First-principles data

| Formula | Symmetry | Case | experimental value | Method | Remark | Ionization potential [eV] |
|---|---|---|---|---|---|---|
| Ga₂GeTe(010) slab | #26 | - | - | r2SCAN+rVV10 | - | 4.7 |
| Ba₂Sr₂AsPH₂(101̄) slab | #11 | - | - | r2SCAN+rVV10 | - | 2.9 |
| Cs₂RbGaOS₂(010) slab | #14 | - | - | r²SCAN | - | 4.2 |
| BaGe2B6 | R3m | (11-20) surface | - | r²SCAN | - | 4.3 |
| Sr₂La₂Ge₂O₉(111̄) slab | #14 | - | - | r²SCAN | - | 5.3 |
| Mg₂GaSbN₄(100) slab | #82 | - | - | r²SCAN | - | 6.1 |
| In₃AlF₆(101̄1) slab | #148 | - | - | r²SCAN | - | 5.3 |
| InSBr | P21/c | (100) surface | - | r²SCAN | - | 7.2 |
| magnesia(100) slab | #225 | - | ionisation energy 6.7 eV (rock-salt, (100) face) | r²SCAN | - | 5.4 |
| Pt₂Sn₂TeS(100) slab | #4 | - | - | r2SCAN+rVV10 | - | 5.4 |
| GaSb3O6 | P21 | (001) surface | - | r2SCAN+rVV10 | - | 5.6 |
| BiScTe₃(001) slab | #62 | - | - | r2SCAN+rVV10 | - | 5.2 |
| iron orthotantalate(011) slab | #14 | - | - | r2SCAN+U | - | 7.7 |
| LaSiTe₃(0001) slab | #148 | - | - | r²SCAN | - | 6.2 |
| LiGaSiSe₄(100) slab | #82 | - | - | r2SCAN+rVV10 | - | 5.9 |
| CsDySb₂Te₅(001) slab | #62 | - | - | r2SCAN+rVV10 | 4f levels left out | 5.0 |
| MgCrRhS₄(110) slab | #74 | - | - | r²SCAN | - | 5.4 |
| scandium orthoborate(010) slab | #15 | - | - | r²SCAN | - | 7.0 |
| platinum(IV) selenide(0001) slab | #166 | - | - | r2SCAN+D4 | - | 5.5 |
| MgCd2Sb6 | I4122 | (110) surface | - | r2SCAN+rVV10 | - | 4.7 |
| NaMnInF₆(110) slab | #102 | - | - | r2SCAN+U | - | 6.8 |
| scandium sesquitelluride(001) slab | #70 | - | - | r²SCAN | - | 5.2 |
| indium digermanate(110) slab | #227 | - | - | r²SCAN | - | 6.8 |
| Hg₃Ga₂S₂Cl₄(111̄) slab | #12 | - | - | r²SCAN | - | 6.5 |